[r2SCAN+U] calcium magnesium cobalt fluoride (CaMgCoF₆) in No. 163: magnetic moment at the Co site = 2.65 Bohr magnetons